Computed values

Fe3NiSi in P213 | r²SCAN | modulus of rigidity (G): 84 GPa | tensile modulus: 219 GPa